Calculated properties

trigonal ordered GaTe$_{0.125}$Se$_{0.875}$ (P3m1), +1.5% uniaxial strain along [11-20] by PET-MAD-S 1.6+D3(BJ) (machine-learned potential) → total energy per atom referenced to zero strain 1.491 meV atom⁻¹, uniaxial normal stress (compression negative) 1.237 GPa
rock salt aluminum nitride, -1.2% biaxial strain in the (001) plane by mBEEF → total energy per atom referenced to zero strain 4.274 meV atom⁻¹, average in-plane normal stress (+ tensile, − compressive) -6.655 GPa
rhombohedral ordered Mg$_{0.5}$Cd$_{0.5}$O (R3m), +1.2% biaxial strain in the (0001) plane by rVV10 → total energy per atom referenced to zero strain 1.979 meV atom⁻¹, average in-plane normal stress (+ tensile, − compressive) 1.893 GPa
tetragonal La$_2$Zn$_2$PSbO$_2$ (P4mm), +3% uniaxial strain along [100] by PBEsol → total energy per atom referenced to zero strain 6.267 meV atom⁻¹, uniaxial normal stress (compression negative) 3.500 GPa
CdS (R3m), +0.75% biaxial strain in the (0001) plane by PBEsol → total energy per atom referenced to zero strain 0.831 meV atom⁻¹, average in-plane normal stress (+ tensile, − compressive) 0.716 GPa
tetragonal strontium aluminum niobate (I4/m), +2.4% uniaxial strain along [110], other dimensions held by MACE-MPA-0+D3(BJ) (machine-learned potential) → total energy per atom referenced to zero strain 5.752 meV atom⁻¹, uniaxial normal stress (compression negative) 6.134 GPa
trigonal ordered Sc$_{0.25}$Al$_{0.75}$N (P3m1), -0.5% biaxial strain in the (0001) plane by vdW-DF2 → total energy per atom referenced to zero strain 0.705 meV atom⁻¹, average in-plane normal stress (+ tensile, − compressive) -1.781 GPa
rhombohedral LiBiS$_2$ (R$\bar{3}$m), -1.5% biaxial strain in the (0001) plane by PBEsol → total energy per atom referenced to zero strain 3.351 meV atom⁻¹, average in-plane normal stress (+ tensile, − compressive) -1.717 GPa
rhombohedral Pb$_4$CdSTe$_4$ (R$\bar{3}$m), +3% uniaxial strain along [1-100] by LDA → total energy per atom referenced to zero strain 4.283 meV atom⁻¹, uniaxial normal stress (compression negative) 1.525 GPa
rhombohedral ordered InSe$_{0.75}$S$_{0.25}$ (R3m), +2% biaxial strain in the (0001) plane, other dimensions held by r²SCAN+D3(BJ) → total energy per atom referenced to zero strain 6.691 meV atom⁻¹, average in-plane normal stress (+ tensile, − compressive) 1.792 GPa
hexagonal molybdenum phosphide, +2% biaxial strain in the (11-20) plane by PET-OMat-S (machine-learned potential) → total energy per atom referenced to zero strain 17.45 meV atom⁻¹, average in-plane normal stress (+ tensile, − compressive) 9.287 GPa
Si (Ia-3), +2.4% uniaxial strain along [111], other dimensions held by vdW-DF3-opt1 → total energy per atom referenced to zero strain 5.544 meV atom⁻¹, uniaxial normal stress (compression negative) 4.000 GPa
ZnTe (P6422), +2.25% shear strain between [0001] and [1-100] by bond-order (force field) (remark: doubtful: it relaxed to a cell whose proportions differ from the given one's by over 8%) → total energy per atom referenced to zero strain 1.018 meV atom⁻¹, shearing stress 0.583 GPa
rhombohedral Ca$_3$Al$_2$Te$_6$ (R3), -2% biaxial strain in the (0001) plane by PBEsol+D3 → total energy per atom referenced to zero strain 5.514 meV atom⁻¹, average in-plane normal stress (+ tensile, − compressive) -1.199 GPa
theta-aluminum oxide, +2.4% uniaxial strain along [100] by rigid-ion Morse (force field) → total energy per atom referenced to zero strain 2.360 meV atom⁻¹, uniaxial normal stress (compression negative) 3.659 GPa
Mg3Cu2In (P4/mmm), -0.75% biaxial strain in the (001) plane by PET-MAD-S 1.6 (machine-learned potential) → total energy per atom referenced to zero strain 0.388 meV atom⁻¹, average in-plane normal stress (+ tensile, − compressive) -0.478 GPa
tetragonal MnGaSi (I4/mmm), -1% biaxial strain in the (001) plane by SevenNet-0 (machine-learned potential) (remark: doubtful: it relaxed to a cell whose proportions differ from the given one's by over 8%) → total energy per atom referenced to zero strain 1.406 meV atom⁻¹, average in-plane normal stress (+ tensile, − compressive) -1.690 GPa
AgCNS (R3m), +1.5% uniaxial strain along [1-100], other dimensions held by MACE-MPA-0 (machine-learned potential) → total energy per atom referenced to zero strain 0.366 meV atom⁻¹, uniaxial normal stress (compression negative) 0.326 GPa
trigonal ordered Mg$_{0.125}$Zn$_{0.875}$O (P3m1), +1.5% biaxial strain in the (0001) plane by MACE-MPA-0 (machine-learned potential) → total energy per atom referenced to zero strain 3.536 meV atom⁻¹, average in-plane normal stress (+ tensile, − compressive) 2.990 GPa
tetragonal SnSi$_5$ (I$\bar{4}$m2), +2.4% uniaxial strain along [110] by PBEsol → total energy per atom referenced to zero strain 4.027 meV atom⁻¹, uniaxial normal stress (compression negative) 2.478 GPa
Sr3CaO4 (Pm-3m), -0.5% uniaxial strain along [001] by r²SCAN → total energy per atom referenced to zero strain 0.256 meV atom⁻¹, uniaxial normal stress (compression negative) -0.897 GPa
CdBeSSe (Pmn21), +0.8% biaxial strain in the (001) plane by PBEsol → total energy per atom referenced to zero strain 1.093 meV atom⁻¹, average in-plane normal stress (+ tensile, − compressive) 1.066 GPa
tetragonal Li$_2$NaTaS$_4$ (P$\bar{4}$2m), +3% biaxial strain in the (001) plane by r²SCAN → total energy per atom referenced to zero strain 5.035 meV atom⁻¹, average in-plane normal stress (+ tensile, − compressive) 0.795 GPa
cubic diamond (carbon), +4.5% shear strain between [110] and [001] by SCC-DFTB (tight binding) → total energy per atom referenced to zero strain 22.70 meV atom⁻¹, shearing stress 28.70 GPa